Simulation summary

Compound, Symmetry, Functional, Remark, Formation energy referenced to the C2/m phases of Mg2Au3Ag4 and Mg2Au3Hg4 [meV/atom]
Mg2Au3Ag3Hg, Cm, WC, doubtful: it includes the strain energy of another functional's geometry, -29.23